Calculated properties

* cubic SeZn, nitrogen–vacancy complex (N(Se)–V(Se)), charge -1, Cs symmetry, local vibrational mode: the highest of 4, mainly a stretch of Zn-N: r²SCAN (remark: the structure may be metastable in r2SCAN) share of the mode's kinetic energy (on the defect's N) 0.91, share of the mode's kinetic energy (on a Zn 1.92 Å from the defect's N) 0.07, angle of the motion from a ⟨100⟩ direction (for the defect's N) 24 degrees
* MgF2(110), ligand transfer F* + AlCl3 → Cl* + AlFCl2, which hands Cl to a top Mg atom (originally bonded to 5 F), 1.58 nm² cell: ωB97M-V//r2SCAN+rVV10 (remark: r2SCAN+rVV10 missed its lab check on barriers; no saddle was found; the ligand ends on another atom) activation barrier (from the adsorbed state) 2.52 eV
* gas-phase reaction Ru(CO)4(thf) → Ru(CO)4 + THF, thf: tetrahydrofuran: a collision-limit estimate on PBE0-D3(BJ) (remark: not checked against measurements) log10 of an upper bound on the high-pressure rate constant in s⁻¹ (200 °C) 12.4
* O-vacancy defect near the interface between Si4O5N2 and Si(001), 0.8 Å into the amorphous Si4O5N2 from interface 1, total charge 0, reaction: among the atoms of Si-Si + HF, a step that breaks F-H and forms Si-F and Si-H: HISS (remark: one path at one site in one model; a more direct path may be much lower; an end point may not be fully relaxed; may include a change elsewhere in the stack; more than one step, with one saddle converged; the products have a lower arrangement; not checked against measurements) reverse barrier 3.43 eV
* threefold-coordinated C with one dangling bond and three C neighbours, near the SiO2/diamond(111) interface, 0.9 Å into the diamond from interface 1: HSE (remark: one site in one model; this method failed its lab check on Si and SiC) vertical level above valence band of diamond (charge +1 to 0) 0.47 eV, relaxation energy after the vertical transition (charge +1 to 0) 0.46 eV, mass-weighted displacement ΔQ between the charge states (+1/0) 0.6 amu^½ Å
* In monomer at a close-packed step on Ta(110): RPBE energy at the step's foot relative to the terrace -0.585 eV
* CuAl2 (I4/mcm), free-standing 1.1 nm thick (100) film, 11 atomic layers, both faces Al-terminated and cut 1.09 Å above the next Al layer, with 3.5 F atoms/nm² adsorbed in an ordered layer on the top face: r²SCAN (remark: partly reconstructed from the ideal cut) height of F above the film's highest atom 1.62 Å, shortest distance from adsorbed F to Al 1.66 Å
* 4H-CSi, arsenic–scandium complex (As(Si)–Sc(Si)), 4H polytype, charge 0, on the Si site with 4 C at 1.89 to 1.90 Å and the Si site with 4 C at 1.88 to 1.89 Å, atom: C with 2 Si at 1.85 Å, 1 As at 1.88 Å and 1 Sc at 2.17 Å, 1.9 Å from the defect: r²SCAN Bader charge of C (ground state) -2.14 e, change in the Bader charge of C (from the perfect crystal) 0.59 e
* bare zinc-blende ZnS(110), surface S atom (bonded to H and 3 Zn; donating an H bond to Br; 0.2 Å below the adsorbate-free surface's top heavy atom) beside reacted HBr (split into Br (on Zn) and H (on S)), coverage 0.82 per nm²: r2SCAN+rVV10 (remark: other products may be lower) bond length S-H 1.45 Å, shortest bond length S-Zn 2.31 Å, longest bond length S-Zn 2.41 Å, hydrogen-bond length from H to its acceptor (donated to Br) 2.00 Å
* thermal ALD of Ni2Si on Ni-terminated δ-Ni2Si(100) (axes b < a < c) from Ni(Me-amd)2, then Si2Cl6, then H2, doses: 10 Pa for 2 s then 100 Pa for 10 s then 100 Pa for 10 s, with 5 s purges, Me-amd: N,N'-dimethylacetamidinate: a mean-field microkinetic model on r2SCAN+rVV10//rev-vdW-DF2 (worse than guessing on published processes) (remark: this model missed its lab check; growth from the precursor alone may be false; the precursor already loosens a ligand as it lands; the model has no sink for the precursor's carbon, so any that stays limits growth; unlimited, CVD-like growth from an endless supply of gas, off the film's composition, with solid Si3N4 favoured) net Ni growth per cycle (200 °C) 15000 atoms/nm², net Si growth per cycle (200 °C) 0.65 atoms/nm²
* zinc-blende AsGa (F-43m, cubic), sulfur–hydrogen complex (S(As)–H(i)), charge +1, spin 1/2, about C3v symmetry, nucleus: H with 1 S at 1.60 Å and 1 Ga at 1.76 Å, part of the defect, 1.6 Å from the atom with the most spin: r2SCAN on HSE06 geometries (remark: this charge is never the stable one) isotropic ¹H hyperfine coupling a 200 MHz, axial ¹H hyperfine coupling b (A∥ = a + 2b) 17.6 MHz, net spin on the atom (in its Voronoi cell) 0.235 electrons
* the gas-phase ion-pair formation e⁻ + CoH(iPr-amd) → CoH⁻ + iPr-amd⁺ (rearranged) + e⁻, iPr-amd: N,N'-diisopropylacetamidinato: B2GP-PLYP-D3(BJ)//ωB97X-D3(BJ) (remark: not checked against measurements; a ground state's spin is unsure) thermochemical threshold energy at 0 K 8.92 eV
* ordered GeSe0.25S0.75 (P-1, triclinic), nickel interstitial (Ni(i)), ordered alloy: HSE (remark: a lower state may be missing; this method missed its lab check on levels) zero phonon line (hole capture at charge 0) 0.92 eV, relaxation energy (hole capture at charge 0) 0.54 eV, mean phonon energy (hole capture at charge 0) 16 meV, lower bound on the Huang Rhys factor (hole capture at charge 0) 33.8, classical barrier to nonradiative capture (hole capture at charge 0) 0.07 eV
* Si3Ge (P-4m2) with Ga on 0.694% of the Si sites (2.5×10²⁰ cm⁻³), ordered alloy, periodic array of neutral dopants, site beside 2 Si and 2 Ge, at the undoped r2SCAN lattice, site symmetry mm2, no spin-orbit coupling: LAK on r2SCAN geometries (remark: the same calculation in HSE06 missed its lab check; another form is close in energy, and other methods may prefer it) optical effective mass (undoped host with as many holes in rigid bands) 0.331 m_e, unscreened plasma energy (undoped host with as many holes in rigid bands) 1.02 eV
* hydroxylated monoclinic ZrO2(-111), with 4.5 bridging OH per nm², surface O atom (bonded to 2 Zr, and to Zr of the adsorbate; 0.3 Å below the adsorbate-free surface's top heavy atom; one of 2 alike) beside the adsorbed product of the step O-H* + (O)2Zr(C5H5)(NMe2)* → (O)3Zr(C5H5)* + HNMe2 (earlier: ZrCp(NMe2)3 binds at O-H and loses NMe2 as HNMe2, then the grafted group loses NMe2 as HNMe2 to another O-H), coverage 0.75 per nm²: r2SCAN ΔSCF on r2SCAN+rVV10 geometries (remark: its lab check passed, but had no case like this; the product may have lower forms) core-level O 1s binding energy (from the vacuum level of the adsorbate-free surface, calibrated to one measured line) 534.83 eV, core-level O 1s binding-energy shift (relative to the substrate's own line) 0.17 eV, initial-state part of the O 1s shift (relative to the substrate's own line) 0.17 eV, final-state (screening) part of the O 1s shift (relative to the substrate's own line) 0.00 eV
* rutile SnO2 (P42/mnm), Ta on Sn's site next to a vacancy of Sn, charge -2, spin 1/2, about C1 symmetry, nucleus: Ta with 6 O at 1.82 to 2.15 Å, part of the defect, 5.03 Å from the atom with the most spin: PBEsol on HSE06 geometries net spin on the atom (in its Voronoi cell) 0.000 electrons
* the reaction SiHCl3* → SiHCl2* + Cl* on Si-terminated tetragonal MoSi2(112) precovered with 14.5 F per nm², 1.24 nm² cell: harmonic transition-state theory on r2SCAN+rVV10//rev-vdW-DF2 (remark: the same calculation in rev-vdW-DF2 missed its lab check on clean surfaces' barriers; the layer has a lower arrangement that the search missed; the surface itself rearranges; the layer rearranges into a higher form than its reference, and a lower one may exist; may include a further rebuilding of the surface) log10 of the reaction probability per collision from the gas (300 °C, if the layer doesn't block it) -30.0
* HfO2 on Ge(001), Ge atom (bonded to 1 F at 1.82 Å and 3 Ge at 2.42 to 2.58 Å; bonded to the added F; 0.8 Å into the Ge from the interface) at a Ge dangling bond (backed by three Ge) with added F (charge 0; at the interface) in a stack: PBEsol ΔSCF on HSE06 geometries (remark: atoms' shifts narrowly missed their lab check; one small model of the interface) core-level Ge 2p binding-energy shift (relative to the mean line inside the Ge without the defect) 0.66 eV, initial-state part of the Ge 2p shift (relative to the mean line inside the Ge without the defect) 0.44 eV, final-state (screening) part of the Ge 2p shift (relative to the mean line inside the Ge without the defect) 0.22 eV
* A-La2O3, yttrium–oxygen complex (Y(La)–O(i)), charge -1, spin 1/2, about Cs symmetry, nucleus: O with 4 La at 2.28 to 2.44 Å and 1 O at 2.51 Å, 2.51 Å from the atom with the most spin: HSE (remark: this charge is never the stable one) principal ¹⁷O hyperfine value (smallest in size) -1.82 MHz, principal ¹⁷O hyperfine value (middle in size) -1.92 MHz, principal ¹⁷O hyperfine value (largest in size) -14.7 MHz, core-polarization part of the isotropic ¹⁷O hyperfine coupling 3.51 MHz
* Co (P63/mmc, hexagonal), relaxed (0001)[1-100] shear, constant hydrostatic P = 4 GPa, stress and strain measured from the pressurized state: GGA-PBEsol (remark: not checked against measurements) ideal shear strength (first peak of the true stress) 8.37 GPa, engineering shear strain at the peak stress 9.5 %
* alpha-Al2O3 (R-3c, rhombohedral), carbon–yttrium complex (C(Al)–Y(Al)), charge state +2, C1 symmetry: RPBE at r2SCAN's lattice mean distance from C to 3 O neighbours (for the defect's C) 1.302 Å
* amorphous indium zinc oxide (In:Zn = 1:3 in atomic ratio) with interstitial chlorine, averaged over sites: HISS (remark: a learned potential made the glass; not checked against measurements; a lower hop is often missed; one hop doesn't show how mobile it is) lowest single-hop barrier (charge -1, Cl moves to another place) 1.34 eV
* α-cristobalite SiO2(101) with 4.9 single silanols per nm², band of the bend of CH bonded to two C and Ru (the 2nd highest in wavenumber of 5 such; one mode per cell) at the reacting site before the step O-Ru(C5H5)* + HCOOH → O-Ru(O2CH)* + CpH (earlier: RuCp2 binds at O-H and loses Cp as CpH), 1.6 nm² cell: r2SCAN+rVV10 (remark: such values missed their lab check in r2SCAN+rVV10) harmonic wavenumber 1257 cm-1, harmonic wavenumber with D in place of H 986 cm-1
* Si(001)–SiO2 interface subjected to a biaxial compression of 1.5%, Si atom (bonded to 3 O at 1.61 to 1.64 Å and 1 Si at 2.39 Å; 1.2 Å from the defect's centre; 3.3 Å into the amorphous SiO2 from the interface) at an O vacancy (charge 0; 2.7 Å into the amorphous SiO2 from the interface) in a stack: PBEsol ΔSCF on HSE06 geometries (remark: atoms' shifts narrowly missed their lab check; one small model of the interface; the frozen core made Si's shifts 12% too large in test molecules) core-level Si 2p binding-energy shift (relative to the same atom without the defect) -0.66 eV, initial-state part of the Si 2p shift (relative to the same atom without the defect) -0.12 eV, final-state (screening) part of the Si 2p shift (relative to the same atom without the defect) -0.54 eV
* a-In–Ga–Zn–O with cation ratio In:Ga:Zn = 3:1:1, In atom (bonded to 7 O; 3.68 Å from the defect) at an O vacancy with one H 4.0 Å away (charge -1; as H on metal; the missing O was bonded to 2 In and 2 Zn; the metals nearest to the vacant site are Ga at 1.6 Å, In at 1.6 Å, Zn at 2.1 Å, Ga at 3.2 Å and Zn at 3.4 Å): LAK on r2SCAN geometries (remark: such values missed their lab check, which had only other elements; a learned potential made the glass; it may ionize in a larger cell; metals trap two of the electrons, and in HSE06 such forms are almost never as stable as charge +1; the sign means little, as η is near 1) quadrupole coupling C_Q of ¹¹⁵In -182 MHz
* zinc-blende BN, antisite nitrogen on the boron sublattice (N(B)), total spin moment of 0 μB in the +2 charge state and 1 μB in the +1 charge state: DD-r2SCAN mass-weighted displacement ΔQ between the charge states (+2/+1) 1.71 amu^½ Å, largest displacement of an atom between the charge states (+2/+1) 0.31 Å
* reaction Ir(EtCp)(chd)* → Ir(EtCp)* + chd* on Ir(211) precovered with 5.5 H per nm², 1.82 nm² cell, chd: 1,3-cyclohexadiene: r2SCAN+rVV10//rev-vdW-DF2 (remark: the same calculation in rev-vdW-DF2 missed its lab check on clean surfaces' barriers; DFT didn't follow the whole path; the saddle is mainly another motion than the bond's breaking; the clean surface's value is doubtful) energy of the transition state less that on the clean surface, both relative to the gas 2.18 eV
* a free-standing (100) film of 6 cation layers cut from β (C2/m) Ga2O3, indexed on a 12.2 × 3.0 × 5.8 Å cell, 2×1 cell, bare, doped with 1 Si for Ga and 1 N for O per 35 Å² cell, dopants in the outermost cation layer: LDA on r2SCAN+rVV10 geometries (remark: not checked against measurements) solution energy (taking up α-cristobalite and NH3 and giving off β-Ga2O3 and H2O) 2.155 eV per Si, change on doping in the vacuum-level step (face near the dopants minus far face) 0.54 eV
* Pt(1,5-cyclooctadiene)* → Pt(cyclo[CH2CH2CHCHCH2CHCHCH])* + H* on the Pt(111) surface, cod: 1,5-cyclooctadiene: optB88-vdW//rev-vdW-DF2 (remark: the same calculation in rev-vdW-DF2 missed its lab check) activation barrier from the adsorbed reactant 1.16 eV
* Al8SbAs7 (F-43m), interstitial Mg, an ordered alloy: HSE (remark: a lower state may be missing; the guest may have taken a host atom's site; this method missed its lab check) lowest stable charge 0.00 e
* silicon monovacancy near the interface of HfO2 with the (001) face of silicon, 8.5 Å into the Si from interface 2, the lower (001) face of Si against HfO2, at a site bonded to 4 Si: HISS (remark: one site in one model; one charge is only metastable; a nearby site is lower; a lower state of another sort isn't counted; the same calculation in HSE06 missed its lab check) transition level above valence band of Si (+2/+1) -0.08 eV, transition level above valence band of Si (-1/-2) 1.49 eV
* gaseous SbH(tBu)2, name: bis(tert-butyl)hydridoantimony: binary-encounter-Bethe (BEB) theory on Hartree-Fock orbitals with an ωB97M-V threshold (remark: not checked against measurements) total electron-impact ionization cross section at 50 eV 25.1 Å², total electron-impact ionization cross section at 70 eV 26.2 Å², total electron-impact ionization cross section at 100 eV 25.2 Å², total electron-impact ionization cross section at 200 eV 19.6 Å², total electron-impact ionization cross section at 500 eV 11.3 Å², total electron-impact ionization cross section at 1000 eV 6.79 Å²